Simulation summary

compound; space group; theory; magnetization M [Bohr magnetons per atom]
orthorhombic MnZn2O3; Immm; DFT-r2SCAN; 0.00
CaLa2VO6; R-3; DFT-r2SCAN; 0.10